First-principles data

* Ta3MoGa2C2 (P3m1): vdW-DF3-opt1 density of states N(E) averaged over approximately E_F ± 0.2 eV 0.446 states/eV per atom
* MgYNi2Si2 (P-3m1), (11-20) surface, 8.1 Å film: r2SCAN density of states N(E) averaged over approximately E_F ± 0.2 eV 0.600 states/eV per atom
* Hf2IrCo2, slab model of the (100) surface, about 10 Å thick, orientation given in the ordered crystal's axes, with nickel in place of the outermost cobalt: r2SCAN density of states N(E) averaged over approximately E_F ± 0.2 eV 0.794 states/eV per atom
* Pd3Se2 (R32), (0001) face, 13.0 Å thick layer: HSE06 density of states N(E) averaged over approximately E_F ± 0.2 eV 0.521 states/eV per atom
* Ba5Sr4Mg (P4/mmm), (101) surface, 12.9 Å film: r2SCAN+SOC density of states N(E) averaged over approximately E_F ± 0.2 eV 1.502 states/eV per atom
* Au3CuIn (P2_1/c), (001) face, 16.6 Å thick layer: PBEsol (remark: doubtful) density of states N(E) averaged over approximately E_F ± 0.2 eV 0.311 states/eV per atom
* NaBa2RuO6 (Fm-3m), (110) face, 8.7 Å thick layer: PBEsol density of states N(E) averaged over approximately E_F ± 0.2 eV 0.472 states/eV per atom, spin polarization near the Fermi level 69.47 %, maximum spin magnetic moment on a single atom 0.730 μB
* BaAg2BSe4 (I-42m), (100) surface, 13.6 Å film: LDA density of states N(E) averaged over approximately E_F ± 0.2 eV 0.426 states/eV per atom
* VW2Cr3 (P4/mmm), (110) face, 4.2 Å thick layer: r2SCAN density of states N(E) averaged over approximately E_F ± 0.2 eV 1.458 states/eV per atom
* Sr5Ca (P4/mmm): PBEsol density of states N(E) averaged over approximately E_F ± 0.2 eV 1.229 states/eV per atom
* MgHf2Zr (P4mm), (110) surface, 4.4 Å film: SCAN+rVV10 density of states N(E) averaged over approximately E_F ± 0.2 eV 1.138 states/eV per atom
* alpha′-Ag3In (Pm-3m): HSE06 density of states N(E) averaged over approximately E_F ± 0.2 eV 0.250 states/eV per atom, mean magnitude of the group velocity on the Fermi surface 14.61 10⁵ m/s
* Hf2Rh6C (Fm-3m), (111) face, 18.3 Å thick layer: HSE12 density of states N(E) averaged over approximately E_F ± 0.2 eV 0.522 states/eV per atom
* V3Cr (P4/mmm), (110) face, 6.2 Å thick layer: HSE06 density of states N(E) averaged over approximately E_F ± 0.2 eV 0.984 states/eV per atom
* TiVZn4 (P4/mmm), (101) face, 10.6 Å thick layer: r2SCAN density of states N(E) averaged over approximately E_F ± 0.2 eV 0.732 states/eV per atom
* Ge2Te3 (R-3m), (11-20) face, 10.1 Å thick layer: mBEEF density of states N(E) averaged over approximately E_F ± 0.2 eV 0.392 states/eV per atom
* CaPtCuGa2 (I-4m2), (100) face, 6.2 Å thick layer: PBEsol density of states N(E) averaged over approximately E_F ± 0.2 eV 0.472 states/eV per atom
* MgPt2In (I4/mmm): r2SCAN+rVV10 density of states N(E) averaged over approximately E_F ± 0.2 eV 0.231 states/eV per atom, mean magnitude of the group velocity on the Fermi surface 10.63 10⁵ m/s
* VCr (Fd-3m): r2SCAN density of states N(E) averaged over approximately E_F ± 0.2 eV 0.952 states/eV per atom, mean magnitude of the group velocity on the Fermi surface 4.457 10⁵ m/s
* CoNi3 (P-6m2), (11-20) surface, 6.1 Å film: HSE06 (remark: doubtful: the cells may be in different spin or electronic states, so their differences needn't come from the stated change) density of states N(E) averaged over approximately E_F ± 0.2 eV 0.146 states/eV per atom, spin polarization near the Fermi level 19.35 %, maximum spin magnetic moment on a single atom 2.102 μB
* CaPd2Au4 (I4/mmm): HSE06 density of states N(E) averaged over approximately E_F ± 0.2 eV 0.256 states/eV per atom
* MoCr8 (I4/mmm): r2SCAN density of states N(E) averaged over approximately E_F ± 0.2 eV 0.612 states/eV per atom
* Pd4AuCu (P4/mmm), (101) surface, 10.7 Å film: HSE06 density of states N(E) averaged over approximately E_F ± 0.2 eV 0.592 states/eV per atom
* CaPdBi (F-43m), (110) face, 7.1 Å thick layer: PBEsol density of states N(E) averaged over approximately E_F ± 0.2 eV 0.737 states/eV per atom